Calculated properties

HSE06 run on oxygen vacancy near the interface between a HfO2/SiO2 stack and Si0.75Ge0.25(001) strained to the silicon lattice, 2.2 Å into the amorphous SiO2 from interface 1, the upper (001) face of Si0.75Ge0.25 against SiO2, at a site bonded to 2 Si (remark: one site in one model; shallow levels aren't counted) finished: charge state stable throughout the band gap of Si0.75Ge0.25 = 0.00 e
HSE06 run on near-interface V_O, SiO2 on Si-strained Si0.75Ge0.25(001), z = 2.1 Å into a-SiO2 (z = 0 at interface 2), bonding neighbors: 2 Si (remark: one site in one model; shallow levels aren't counted) finished: charge state stable throughout the band gap of Si0.75Ge0.25 = 0.00 e